First-principles data

Crystal; Symmetry; Case; Method; Result
TiMo; Pm-3m; -; PBE; volume per atom 16 Å3/atom
TaRuAlCo; Pmmm, #47; -; LDA; total magnetic moment per atom 0.1 μB/atom
LiAgSn2; P-3m1, #164; constrained to the LiCuSn2 lattice; PBE; "average distance from each atom to its closest neighbor 2.775 Å; Ag-site bond length averaged over the 8 nearest neighbours 2.786 Å"
ordered Ge0.25Si0.75O2; C2, #5; -; PBE; "a-axis lattice constant 7.206 Å; lattice constant b 7.203 Å; unit cell dimension c 7.106 Å; mass density 2.565 g cm⁻³; average distance from each atom to its closest neighbor 1.639 Å; β (conventional cell) 90.29 °"